Relaxed structures from a DFT study of Ga on Al's site next to Hf on Al's site in AlN (P63mc)

They can include metastable forms and reference structures, such as a clean host or a free molecule. Learned potentials proposed many of the starting structures, and made any amorphous part.

A periodic cell (Al148GaHfN150, charge +1), relaxed in HSE06:
300
Lattice="15.5237 0 0 -7.7618 13.4439 0 0 0 14.9044" pbc="T T T"
Al 6.208 1.786 0
Al 9.314 1.786 -0.001
Al 4.651 4.478 0.002
Al 7.76 4.48 0.018
Al 10.872 4.476 0.006
Al -3.098 7.173 0.003
Al 3.098 7.173 0
Al 6.207 7.17 0.018
Al 9.313 7.17 0.015
Al -4.652 9.864 0.003
Al 4.652 9.863 0
Al 7.76 9.867 0.006
N 0 1.793 1.895
N 3.103 1.792 1.895
N 6.209 1.787 1.895
N 9.314 1.787 1.895
N 12.419 1.792 1.895
N -1.551 4.481 1.895
N 1.551 4.481 1.895
N 4.652 4.479 1.897
N 7.761 4.484 1.926
N 10.871 4.477 1.899
N -3.099 7.173 1.897
N 0 7.172 1.893
N 3.1 7.173 1.895
N 6.211 7.169 1.926
N 9.311 7.169 1.925
N -4.652 9.863 1.897
N -1.551 9.86 1.894
N 1.551 9.86 1.895
N 4.652 9.862 1.895
N 7.76 9.866 1.899
N -6.21 12.549 1.895
N -3.104 12.548 1.893
N 0 12.547 1.895
N 3.103 12.547 1.893
N 6.209 12.549 1.895
Al 1.551 0.897 2.481
Al 4.654 0.893 2.478
Al 7.761 0.892 2.48
Al 10.869 0.893 2.478
Al 13.972 0.897 2.48
Al 0 3.584 2.481
Al 3.098 3.582 2.482
Al 6.197 3.575 2.473
Al 9.325 3.574 2.473
Al 12.426 3.581 2.482
Al -1.547 6.273 2.478
Al 1.548 6.273 2.478
Al 4.642 6.269 2.473
Al 7.762 6.274 2.506
Al 10.881 6.269 2.472
Al -3.1 8.966 2.479
Al 0 8.963 2.479
Al 3.1 8.965 2.48
Al 6.205 8.978 2.473
Al 9.317 8.978 2.472
Al -4.656 11.657 2.478
Al -1.552 11.652 2.479
Al 1.552 11.651 2.48
Al 4.655 11.656 2.478
Al 7.761 11.66 2.482
N 1.551 0.898 4.379
N 4.652 0.894 4.375
N 7.762 0.894 4.379
N 10.871 0.893 4.375
N 13.972 0.897 4.379
N 0 3.584 4.379
N 3.101 3.583 4.381
N 6.193 3.571 4.369
N 9.329 3.57 4.369
N 12.424 3.582 4.38
N -1.545 6.271 4.374
N 1.547 6.271 4.375
N 4.637 6.267 4.369
N 10.887 6.268 4.369
N -3.101 8.965 4.377
N 0 8.963 4.378
N 3.103 8.964 4.379
N 6.204 8.983 4.369
N 9.319 8.984 4.369
N -4.657 11.66 4.374
N -1.553 11.652 4.378
N 1.552 11.652 4.378
N 4.656 11.658 4.375
N 7.761 11.658 4.38
N 7.762 6.275 4.465
Al 7.761 4.421 4.908
Al 6.157 7.201 4.908
Al 9.367 7.201 4.909
Al 0 1.793 4.964
Al 3.102 1.79 4.964
Al 6.203 1.776 4.96
Al 9.32 1.776 4.96
Al 12.421 1.789 4.963
Al -1.548 4.481 4.964
Al 1.548 4.481 4.964
Al 4.648 4.477 4.959
Al 10.875 4.475 4.955
Al -3.084 7.174 4.956
Al 0.001 7.171 4.962
Al 3.087 7.173 4.96
Al -4.644 9.875 4.956
Al -1.548 9.862 4.964
Al 1.549 9.861 4.964
Al 4.645 9.873 4.96
Al 7.76 9.87 4.955
Al -3.104 12.548 4.962
Al 0 12.544 4.964
Al 3.104 12.547 4.963
Al -6.208 12.552 4.963
Al 6.208 12.552 4.963
N 7.761 4.331 6.816
N 6.079 7.245 6.816
N 9.447 7.247 6.818
N 0 1.793 6.863
N 3.104 1.792 6.864
N 6.199 1.76 6.859
N 9.325 1.76 6.86
N 12.419 1.791 6.863
N -1.551 4.482 6.864
N 1.551 4.482 6.864
N 4.661 4.484 6.866
N 10.862 4.481 6.86
N -3.066 7.179 6.853
N 0.001 7.174 6.86
N 3.071 7.177 6.859
N -4.631 9.888 6.853
N -1.546 9.863 6.862
N 1.547 9.862 6.862
N 4.634 9.885 6.86
N 7.759 9.856 6.86
N -6.209 12.549 6.864
N -3.101 12.548 6.86
N 0 12.542 6.862
N 3.102 12.546 6.861
N 6.207 12.549 6.863
Al 7.761 0.881 7.45
Al 13.973 0.898 7.45
Al 12.428 3.579 7.449
Hf 7.761 6.274 7.367
Al 10.945 6.272 7.442
Al -3.091 8.971 7.447
Al 0 8.964 7.449
Al 3.091 8.97 7.45
Al 9.351 9.032 7.442
Al -1.551 11.651 7.449
Al 1.551 11.651 7.449
Al 7.761 11.663 7.449
Al 1.55 0.898 7.45
Al 4.647 0.883 7.452
Al 10.876 0.882 7.452
Al 6.173 3.522 7.455
Al 9.35 3.523 7.454
Al 0 3.582 7.45
Al 3.096 3.58 7.451
Al -1.533 6.273 7.451
Al 1.536 6.273 7.452
Al 4.584 6.274 7.455
Al 6.173 9.025 7.454
Al -4.649 11.669 7.451
Al 4.649 11.667 7.452
N 1.551 0.898 9.347
N 4.654 0.896 9.35
N 7.761 0.896 9.349
N 10.868 0.895 9.35
N 13.972 0.897 9.347
N 0 3.584 9.347
N 3.105 3.586 9.348
N 6.205 3.577 9.349
N 9.312 3.584 9.348
N 12.42 3.581 9.347
N -1.545 6.272 9.349
N 1.55 6.273 9.35
N 4.648 6.275 9.349
N 10.907 6.252 9.33
N -3.106 8.962 9.348
N 0 8.962 9.348
N 3.104 8.963 9.349
N 6.207 8.962 9.348
N 9.315 9.009 9.33
N -4.655 11.66 9.349
N -1.553 11.652 9.348
N 1.552 11.652 9.348
N 4.656 11.654 9.35
N 7.759 11.655 9.347
N 7.719 6.249 9.403
Al -0.001 1.793 9.935
Al 3.102 1.791 9.936
Al 6.205 1.78 9.943
Al 9.316 1.782 9.942
Al 12.421 1.789 9.936
Al -1.55 4.479 9.935
Al 1.55 4.48 9.936
Al 4.651 4.478 9.943
Al 10.875 4.47 9.943
Al -3.085 7.173 9.942
Al 0.002 7.172 9.938
Al 3.091 7.173 9.943
Al -4.645 9.875 9.942
Al -1.55 9.861 9.935
Al 1.55 9.861 9.935
Al 4.648 9.866 9.942
Al 7.756 9.873 9.943
Al -3.103 12.549 9.938
Al 0 12.545 9.935
Al 3.103 12.547 9.938
Al -6.21 12.551 9.935
Al 6.208 12.552 9.936
Al 7.755 4.436 9.978
Al 6.166 7.188 9.978
Ga 9.351 7.192 9.981
N -0.001 1.793 11.831
N 3.104 1.793 11.832
N 6.209 1.793 11.837
N 9.314 1.794 11.837
N 12.418 1.793 11.832
N -1.553 4.481 11.832
N 1.552 4.481 11.832
N 4.659 4.483 11.839
N 10.863 4.483 11.839
N -3.107 7.169 11.837
N -0.001 7.171 11.834
N 3.104 7.17 11.837
N -4.66 9.858 11.837
N -1.554 9.858 11.831
N 1.552 9.859 11.832
N 4.658 9.858 11.837
N 7.761 9.856 11.839
N -6.211 12.547 11.832
N -3.105 12.548 11.834
N 0 12.548 11.832
N 3.104 12.548 11.833
N 6.209 12.548 11.832
N 7.76 4.476 11.856
N 6.204 7.172 11.856
N 9.315 7.171 11.908
Al 1.551 0.897 12.419
Al 4.654 0.895 12.421
Al 7.761 0.893 12.422
Al 10.868 0.895 12.421
Al 13.972 0.897 12.419
Al -0.001 3.584 12.419
Al 3.101 3.583 12.421
Al 6.203 3.579 12.437
Al 9.318 3.581 12.438
Al 12.422 3.583 12.421
Al -1.55 6.272 12.421
Al 1.549 6.273 12.421
Al 4.649 6.272 12.437
Al 7.753 6.269 12.449
Al 10.878 6.268 12.449
Al -3.104 8.964 12.423
Al -0.001 8.963 12.419
Al 3.102 8.964 12.422
Al 6.207 8.968 12.437
Al 9.315 8.976 12.449
Al -4.658 11.655 12.421
Al -1.552 11.651 12.419
Al 1.551 11.651 12.419
Al 4.656 11.654 12.421
Al 7.761 11.655 12.421
N 1.551 0.897 14.315
N 4.656 0.897 14.316
N 7.761 0.895 14.317
N 10.867 0.896 14.316
N 13.971 0.897 14.316
N 0 3.585 14.315
N 3.103 3.585 14.316
N 6.209 3.585 14.332
N 9.313 3.586 14.332
N 12.419 3.584 14.317
N -1.552 6.273 14.317
N 1.551 6.273 14.316
N 4.657 6.275 14.332
N 7.758 6.272 14.343
N 10.868 6.273 14.34
N -3.105 8.963 14.318
N 0 8.963 14.315
N 3.103 8.963 14.317
N 6.209 8.962 14.332
N 9.314 8.965 14.34
N -4.658 11.653 14.317
N -1.553 11.652 14.315
N 1.552 11.651 14.315
N 4.657 11.652 14.316
N 7.761 11.653 14.317
Al 0 1.793 14.902
Al 3.103 1.792 14.902
Al 12.42 1.791 14.902
Al -1.551 4.48 14.902
Al 1.55 4.481 14.902
Al 0 7.171 14.901
Al -1.551 9.86 14.902
Al 1.55 9.86 14.902
Al -6.21 12.55 14.902
Al -3.104 12.548 14.901
Al 0 12.546 14.902
Al 3.103 12.547 14.901
Al 6.208 12.55 14.902

A periodic cell (Al148GaHfN150, net moment 1 μB), relaxed in HSE06:
300
Lattice="15.5237 0 0 -7.7618 13.4439 0 0 0 14.9044" pbc="T T T"
Al 6.208 1.788 0.001
Al 9.314 1.788 0.001
Al 7.76 4.479 0.009
Al 10.871 4.475 0
Al 6.208 7.17 0.006
Al 9.312 7.17 0.003
Al -1.551 9.86 0
Al 1.55 9.86 0
Al -3.104 12.548 -0.001
Al -0.001 12.546 0
Al 3.103 12.548 0
N 0 1.793 1.894
N 3.104 1.792 1.894
N 6.209 1.788 1.897
N 9.314 1.787 1.897
N 12.419 1.792 1.894
N -1.552 4.481 1.892
N 1.551 4.482 1.893
N 4.652 4.474 1.889
N 7.761 4.483 1.914
N 10.871 4.473 1.891
N -3.095 7.176 1.89
N 0 7.173 1.891
N 3.096 7.176 1.888
N 6.209 7.168 1.913
N 9.312 7.168 1.911
N -4.65 9.865 1.888
N -1.551 9.861 1.897
N 1.551 9.86 1.898
N 4.649 9.864 1.886
N 7.76 9.87 1.883
N -3.104 12.548 1.896
N 0 12.547 1.897
N 3.103 12.547 1.896
N -6.206 12.552 1.89
N 6.205 12.552 1.891
Al 1.552 0.898 2.481
Al 4.654 0.894 2.482
Al 7.761 0.893 2.484
Al 10.868 0.894 2.482
Al 13.971 0.897 2.481
Al 0 3.585 2.48
Al 3.1 3.582 2.481
Al 6.202 3.579 2.477
Al 9.32 3.578 2.477
Al 12.424 3.582 2.481
Al -1.548 6.274 2.477
Al 1.548 6.274 2.478
Al 4.639 6.266 2.458
Al 7.762 6.272 2.5
Al 10.884 6.267 2.457
Al -3.104 8.967 2.482
Al 0 8.964 2.483
Al 3.104 8.966 2.483
Al 6.206 8.98 2.46
Al 9.316 8.979 2.458
Al -4.657 11.654 2.482
Al -1.553 11.652 2.484
Al 1.552 11.652 2.484
Al 4.656 11.653 2.482
Al 7.761 11.663 2.471
N 4.623 6.259 4.343
N 10.901 6.259 4.342
N 6.207 8.986 4.344
N 9.315 8.986 4.344
N 1.552 0.9 4.377
N 4.652 0.893 4.378
N 7.762 0.894 4.382
N 10.871 0.892 4.378
N 13.972 0.9 4.377
N 0 3.585 4.378
N 3.1 3.582 4.379
N 6.198 3.576 4.372
N 9.324 3.575 4.371
N 12.425 3.581 4.378
N -1.543 6.271 4.372
N 1.545 6.272 4.373
N 7.762 6.277 4.446
N -3.108 8.966 4.38
N 0 8.964 4.381
N 3.109 8.965 4.382
N -4.659 11.655 4.378
N -1.553 11.652 4.381
N 1.553 11.652 4.381
N 4.658 11.653 4.379
N 7.761 11.671 4.361
Al 7.762 4.435 4.949
Al 6.145 7.197 4.879
Al 9.379 7.198 4.88
Al 7.76 9.88 4.94
Al 0 1.793 4.964
Al 3.102 1.791 4.966
Al 6.204 1.781 4.967
Al 9.32 1.781 4.967
Al 12.421 1.79 4.966
Al -1.549 4.481 4.964
Al 1.55 4.481 4.964
Al 4.65 4.478 4.959
Al 10.874 4.476 4.955
Al -3.087 7.172 4.956
Al 0.001 7.171 4.964
Al 3.089 7.171 4.96
Al -4.662 9.866 4.976
Al -1.554 9.86 4.969
Al 1.554 9.86 4.969
Al 4.663 9.864 4.981
Al -3.107 12.545 4.967
Al 0 12.544 4.969
Al 3.107 12.545 4.968
Al -6.21 12.552 4.964
Al 6.21 12.552 4.964
N 6.017 7.232 6.747
N 9.509 7.234 6.748
N 7.762 4.345 6.844
N 7.759 9.916 6.818
N 0 1.796 6.863
N 3.103 1.792 6.865
N 6.196 1.761 6.863
N 9.328 1.761 6.864
N 12.42 1.791 6.864
N -1.55 4.481 6.864
N 1.55 4.481 6.864
N 4.655 4.475 6.863
N 10.87 4.471 6.857
N -3.056 7.175 6.852
N 0.001 7.173 6.861
N 3.06 7.174 6.857
N -4.668 9.87 6.872
N -1.554 9.86 6.865
N 1.554 9.86 6.865
N 4.671 9.866 6.878
N -3.108 12.542 6.864
N 0 12.541 6.866
N 3.108 12.54 6.865
N -6.206 12.562 6.863
N 6.205 12.562 6.862
Al 0 3.584 7.45
Al 12.425 3.579 7.449
Al 4.582 6.27 7.442
Al 10.947 6.267 7.428
Hf 7.76 6.403 7.36
Al -3.114 8.968 7.446
Al 0 8.965 7.448
Al 3.114 8.968 7.449
Al 7.761 11.675 7.442
Al 1.551 0.901 7.451
Al 4.646 0.882 7.452
Al 7.761 0.887 7.45
Al 10.877 0.881 7.453
Al 13.972 0.901 7.451
Al 6.191 3.539 7.457
Al 9.333 3.539 7.456
Al 3.099 3.58 7.451
Al -1.533 6.274 7.452
Al 1.535 6.273 7.453
Al 6.258 8.968 7.483
Al 9.267 8.975 7.471
Al -1.555 11.65 7.45
Al 1.554 11.649 7.451
Al -4.662 11.652 7.453
Al 4.662 11.651 7.454
N 1.551 0.901 9.349
N 13.972 0.901 9.349
N 0 3.586 9.348
N 3.104 3.587 9.349
N 12.421 3.582 9.348
N 4.652 6.278 9.342
N 10.901 6.256 9.323
N -3.103 8.964 9.35
N 0 8.963 9.347
N -1.553 11.652 9.35
N 1.552 11.652 9.35
N 7.758 11.661 9.346
N 4.653 0.895 9.35
N 7.761 0.894 9.351
N 10.869 0.894 9.351
N 6.2 3.568 9.354
N 9.318 3.574 9.355
N 7.716 6.217 9.441
N -1.546 6.273 9.35
N 1.55 6.273 9.351
N 3.101 8.964 9.351
N 6.192 8.982 9.391
N 9.329 9.029 9.37
N -4.653 11.665 9.352
N 4.654 11.66 9.354
Al -0.001 1.795 9.935
Al 3.103 1.793 9.935
Al 6.204 1.779 9.941
Al 9.317 1.781 9.94
Al 12.42 1.791 9.936
Al -1.551 4.481 9.934
Al 1.551 4.482 9.935
Al 4.657 4.483 9.937
Al 10.869 4.475 9.937
Al -3.094 7.174 9.936
Al 0.001 7.173 9.937
Al 3.099 7.175 9.937
Al -4.64 9.881 9.947
Al -1.551 9.859 9.932
Al 1.55 9.86 9.933
Al 4.643 9.872 9.947
Al 7.755 9.873 9.95
Al 0 12.545 9.935
Al 3.103 12.548 9.937
Al -6.211 12.551 9.934
Al -3.103 12.551 9.937
Al 6.208 12.552 9.935
Al 7.755 4.43 9.971
Al 6.189 7.19 9.968
Ga 9.321 7.193 9.966
N -0.001 1.795 11.832
N 3.105 1.794 11.833
N 6.208 1.789 11.838
N 9.314 1.79 11.838
N 12.417 1.793 11.833
N -1.553 4.482 11.831
N 1.551 4.482 11.832
N 4.658 4.483 11.837
N 10.864 4.483 11.837
N -3.107 7.169 11.834
N -0.001 7.172 11.833
N 3.103 7.171 11.835
N -4.651 9.864 11.846
N -1.552 9.859 11.831
N 1.549 9.86 11.831
N 4.648 9.865 11.846
N 7.761 9.863 11.849
N -3.103 12.549 11.835
N -0.001 12.547 11.834
N 3.101 12.549 11.835
N -6.21 12.551 11.833
N 6.208 12.551 11.833
N 7.76 4.464 11.862
N 6.2 7.173 11.859
N 9.317 7.172 11.908
Al 1.551 0.899 12.417
Al 4.655 0.895 12.421
Al 7.761 0.893 12.422
Al 10.867 0.895 12.421
Al 13.971 0.899 12.418
Al -0.001 3.586 12.418
Al 3.102 3.585 12.417
Al 6.204 3.577 12.433
Al 9.317 3.579 12.433
Al 12.42 3.584 12.418
Al -1.551 6.274 12.417
Al 1.55 6.274 12.417
Al 4.65 6.274 12.432
Al 7.753 6.265 12.432
Al 10.875 6.27 12.442
Al -3.102 8.964 12.421
Al -0.001 8.965 12.419
Al 3.099 8.965 12.421
Al 6.204 8.969 12.427
Al 9.317 8.976 12.438
Al -4.656 11.657 12.421
Al -1.553 11.651 12.419
Al 1.551 11.651 12.42
Al 4.654 11.657 12.421
Al 7.761 11.659 12.42
N 1.552 0.899 14.314
N 4.656 0.897 14.318
N 7.761 0.895 14.319
N 10.867 0.896 14.318
N 13.971 0.899 14.314
N -0.001 3.586 14.314
N 3.102 3.584 14.313
N 6.207 3.582 14.328
N 9.314 3.583 14.329
N 12.421 3.584 14.314
N -1.551 6.273 14.313
N 1.55 6.273 14.314
N 4.653 6.273 14.328
N 7.757 6.27 14.332
N 10.871 6.271 14.336
N -3.101 8.964 14.316
N -0.001 8.964 14.316
N 3.099 8.964 14.315
N 6.206 8.963 14.326
N 9.316 8.967 14.333
N -4.657 11.656 14.316
N -1.553 11.652 14.317
N 1.551 11.652 14.317
N 4.655 11.656 14.316
N 7.761 11.659 14.316
Al -0.001 1.794 14.901
Al 3.103 1.793 14.902
Al 12.419 1.792 14.902
Al -1.552 4.481 14.9
Al 1.551 4.481 14.9
Al 4.652 4.477 14.902
Al -3.097 7.174 14.902
Al 0 7.172 14.9
Al 3.097 7.174 14.9
Al -4.651 9.865 14.9
Al 4.65 9.864 14.897
Al 7.76 9.867 14.897
Al -6.209 12.552 14.9
Al 6.207 12.552 14.9

A periodic cell (Al148GaHfN150, charge -1), relaxed in HSE06:
300
Lattice="15.5237 0 0 -7.7618 13.4439 0 0 0 14.9044" pbc="T T T"
Ga 6.091 1.725 0.039
Al 9.293 1.785 0.003
Al 12.405 1.792 0.001
Al -1.56 4.482 0.002
Al 4.671 4.453 0.01
Al 7.744 4.467 0.003
Al 10.854 4.474 0.008
Al -3.108 7.164 0.002
Al -0.002 7.169 0.001
Al 3.104 7.166 0.001
Al 6.206 7.159 0.004
Al 9.306 7.158 0.001
Al 1.548 9.861 0.001
Al 4.654 9.857 0.005
Al 7.757 9.852 0
Al 6.201 12.547 0
Al -0.018 12.574 0.01
Al 3.093 12.55 0.004
N 2.987 1.881 1.827
N -3.087 12.402 1.827
N -0.026 1.8 1.893
N 9.353 1.79 1.904
N 12.427 1.797 1.898
N -1.558 4.485 1.9
N 1.536 4.51 1.893
N 4.673 4.483 1.923
N 7.779 4.516 1.904
N 10.862 4.479 1.909
N -3.104 7.164 1.9
N -0.002 7.169 1.899
N 3.103 7.175 1.899
N 6.212 7.176 1.906
N 9.322 7.175 1.898
N -4.664 9.832 1.893
N -1.536 9.831 1.893
N 1.555 9.855 1.899
N 4.659 9.86 1.903
N 7.764 9.861 1.899
N 3.111 12.547 1.906
N 6.212 12.549 1.899
N -6.2 12.553 1.886
N 0.01 12.561 1.923
Hf 4.764 0.958 2.283
Al 1.516 0.906 2.476
Al 10.891 0.898 2.494
Al 13.965 0.898 2.487
Al -0.005 3.592 2.48
Al 3.085 3.639 2.49
Al 9.302 3.578 2.504
Al 12.415 3.586 2.487
Al -1.553 6.274 2.486
Al 1.548 6.288 2.488
Al 4.656 6.287 2.495
Al 7.776 6.294 2.494
Al 10.866 6.271 2.487
Al -3.101 8.955 2.48
Al 0.01 8.952 2.488
Al 3.108 8.965 2.487
Al 6.211 8.966 2.49
Al 9.312 8.957 2.487
Al -4.667 11.615 2.476
Al -1.515 11.608 2.49
Al 1.563 11.644 2.495
Al 4.661 11.651 2.49
Al 7.766 11.654 2.479
Al 7.894 0.88 2.65
Al 6.261 3.707 2.65
N 6.451 1.932 2.826
N 1.548 0.906 4.372
N 10.913 0.897 4.392
N 13.984 0.897 4.384
N 0 3.591 4.38
N 3.104 3.601 4.388
N 9.319 3.588 4.408
N 12.426 3.588 4.387
N -1.55 6.276 4.385
N 1.552 6.282 4.387
N 4.643 6.313 4.391
N 7.786 6.314 4.392
N 10.872 6.279 4.387
N -3.1 8.96 4.38
N 0.006 8.958 4.387
N 3.111 8.966 4.384
N 6.215 8.972 4.387
N 9.321 8.973 4.384
N -4.651 11.643 4.372
N -1.539 11.643 4.388
N 1.579 11.62 4.391
N 4.668 11.652 4.387
N 7.77 11.656 4.377
N 4.618 0.874 4.461
N 7.929 0.804 4.55
N 6.213 3.776 4.55
Al 6.282 1.835 4.77
Al 0.004 1.798 4.967
Al 3.104 1.8 4.985
Al 9.382 1.795 5.035
Al 12.443 1.796 4.979
Al -1.55 4.485 4.971
Al 1.548 4.488 4.972
Al 4.633 4.537 5.026
Al 7.798 4.539 5.035
Al 10.874 4.486 4.976
Al -3.101 7.171 4.971
Al 0 7.17 4.975
Al 3.1 7.186 4.978
Al 6.214 7.177 4.975
Al 9.329 7.189 4.979
Al 1.563 9.847 4.978
Al -4.65 9.86 4.967
Al -1.548 9.852 4.972
Al 4.662 9.862 4.973
Al 7.768 9.865 4.969
Al -3.099 12.544 4.985
Al 0.036 12.499 5.026
Al 3.113 12.549 4.975
Al 6.218 12.55 4.969
Al -6.198 12.554 4.957
N 6.231 1.805 6.806
N 0.001 1.797 6.864
N 3.092 1.807 6.877
N 9.357 1.811 6.917
N 12.433 1.796 6.876
N -1.55 4.485 6.868
N 1.543 4.49 6.867
N 4.631 4.507 6.909
N 7.799 4.509 6.917
N 10.882 4.49 6.873
N -3.101 7.171 6.868
N 0 7.17 6.871
N 3.102 7.179 6.875
N 6.213 7.176 6.875
N 9.324 7.181 6.876
N -1.55 9.847 6.867
N -4.654 9.858 6.864
N 1.558 9.852 6.875
N 4.66 9.861 6.872
N 7.765 9.863 6.867
N -6.206 12.55 6.855
N -3.098 12.53 6.877
N 0.009 12.512 6.909
N 3.112 12.548 6.875
N 6.214 12.549 6.867
Al 1.553 0.897 7.447
Al 4.685 0.913 7.388
Al 7.764 0.903 7.401
Al 6.216 3.583 7.401
Al -4.656 11.652 7.447
Al 7.766 11.654 7.45
Al 10.886 0.894 7.475
Al 13.978 0.897 7.457
Al -0.001 3.588 7.453
Al 3.094 3.595 7.461
Al 9.335 3.597 7.481
Al 12.425 3.587 7.46
Al -1.551 6.275 7.457
Al 1.553 6.278 7.458
Al 4.656 6.29 7.471
Al 7.769 6.292 7.475
Al 10.871 6.278 7.46
Al -3.103 8.961 7.453
Al 0.004 8.961 7.458
Al 3.108 8.965 7.465
Al 6.213 8.967 7.458
Al 9.318 8.969 7.457
Al -1.549 11.637 7.461
Al 1.565 11.643 7.472
Al 4.662 11.652 7.458
N 1.539 0.891 9.337
N 4.653 0.894 9.311
N 7.764 0.895 9.321
N -0.004 3.587 9.349
N 3.093 3.595 9.346
N 6.209 3.588 9.321
N -3.106 8.958 9.349
N -4.669 11.643 9.337
N -1.55 11.636 9.346
N 7.758 11.649 9.347
N 10.877 0.889 9.365
N 13.969 0.895 9.353
N 9.324 3.591 9.367
N 12.42 3.586 9.357
N -1.553 6.274 9.354
N 1.552 6.278 9.355
N 4.657 6.288 9.361
N 7.761 6.286 9.365
N 10.867 6.274 9.357
N 0.003 8.96 9.355
N 3.106 8.964 9.361
N 6.209 8.966 9.356
N 9.312 8.962 9.353
N 1.564 11.645 9.361
N 4.659 11.65 9.356
Al -0.004 1.793 9.933
Al 3.098 1.795 9.893
Al 6.208 1.792 9.896
Al 9.31 1.79 9.922
Al 12.419 1.793 9.946
Al -1.554 4.481 9.942
Al 1.547 4.484 9.937
Al 4.66 4.481 9.913
Al 7.757 4.48 9.922
Al -3.106 7.169 9.942
Al -0.001 7.17 9.941
Al 3.105 7.171 9.948
Al 6.208 7.174 9.95
Al 9.314 7.17 9.946
Al -4.659 9.856 9.933
Al -1.553 9.853 9.937
Al 1.553 9.859 9.948
Al 4.658 9.86 9.945
Al 7.761 9.859 9.939
Al -6.213 12.546 9.927
Al -3.106 12.541 9.893
Al 3.108 12.545 9.95
Al 6.209 12.547 9.939
Al 0.001 12.551 9.913
Al 10.867 4.482 9.95
N -0.017 1.795 11.826
N 3.069 1.807 11.777
N 6.188 1.78 11.794
N 9.309 1.793 11.817
N 12.411 1.793 11.84
N -1.559 4.481 11.838
N 1.539 4.488 11.83
N 4.652 4.483 11.807
N 7.759 4.477 11.817
N 10.864 4.48 11.844
N -3.108 7.165 11.838
N -0.004 7.168 11.836
N 3.103 7.169 11.844
N 6.205 7.169 11.845
N 9.311 7.163 11.84
N -4.664 9.844 11.826
N -1.554 9.844 11.83
N 1.551 9.858 11.844
N 4.656 9.858 11.842
N 7.757 9.856 11.836
N -6.219 12.543 11.821
N -3.11 12.51 11.777
N -0.001 12.543 11.807
N 3.101 12.545 11.845
N 6.204 12.546 11.836
Al 4.612 0.871 12.329
Al 1.54 0.895 12.397
Al 7.746 0.896 12.397
Al 10.851 0.898 12.423
Al 13.961 0.896 12.421
Al -0.006 3.584 12.419
Al 3.102 3.59 12.387
Al 6.202 3.572 12.396
Al 9.302 3.578 12.418
Al 12.413 3.584 12.428
Al -1.555 6.272 12.423
Al 1.549 6.275 12.422
Al 4.656 6.261 12.428
Al 7.755 6.26 12.423
Al 10.862 6.269 12.428
Al -3.108 8.958 12.419
Al -0.001 8.96 12.422
Al 3.103 8.962 12.428
Al 6.206 8.958 12.429
Al 9.308 8.955 12.421
Al -4.665 11.642 12.397
Al -1.549 11.647 12.387
Al 7.756 11.648 12.42
Al 1.54 11.657 12.428
Al 4.651 11.651 12.429
N 4.438 0.77 14.151
N 1.488 0.89 14.292
N 7.789 0.879 14.267
N 10.86 0.896 14.32
N 13.95 0.894 14.316
N -0.009 3.588 14.318
N 3.095 3.6 14.286
N 6.208 3.617 14.266
N 9.307 3.581 14.321
N 12.413 3.586 14.325
N -1.555 6.273 14.32
N 1.547 6.278 14.318
N 4.651 6.264 14.329
N 7.758 6.268 14.32
N 10.864 6.268 14.325
N 9.301 8.946 14.316
N -3.107 8.954 14.318
N 0.001 8.957 14.318
N 3.103 8.962 14.324
N 6.204 8.957 14.325
N -4.695 11.599 14.292
N -1.544 11.636 14.286
N 4.649 11.649 14.325
N 7.749 11.644 14.318
N 1.541 11.652 14.329
Al 3.043 1.8 14.812
Al -3.129 12.49 14.812
Al -0.03 1.794 14.9
Al 1.549 4.486 14.896
Al -4.671 9.832 14.9
Al -1.551 9.854 14.896
Al -6.216 12.544 14.883
